## hydroxylated monoclinic HfO2(-111), with 2.3 terminal OH and 2.3 bridging OH per nm², C atom (in C5CrO5; bonded to O and Cr; C-O 1.14 Å, C-Cr 1.93 Å; one of 4 alike) of the adsorbed product of the step Cr(CO)6 → Cr(CO)5* + CO, coverage 0.76 per nm²
r2SCAN+rVV10 results
remark: the product may have lower forms
vertical position with respect to the top non-H surface atom prior to adsorption: 2.6 Å